Computed values

HgCaF$_4$ in P4/mmm, No. 123; LDA; ΔH$_{mix}$ relative to CaF$_2$ (Fm$\bar{3}$m) and HgF$_2$ (Fm$\bar{3}$m): 3.620 meV per atom